Computed values

Task: estimate the r2SCAN result for the zirconium niobium nitride Zr₃NbN₃ (space group Cmcm).
Answer: Zr 4d PDOS per atom integrated over occupied states 2.6, occupied Zr 4d band centre relative to E_F -3.45 eV, Nb 4d PDOS per atom integrated over occupied states 3.8, occupied Nb 4d band centre relative to E_F -2.40 eV, N 2p PDOS per atom integrated over occupied states 4.1 and occupied N 2p band centre relative to E_F -5.23 eV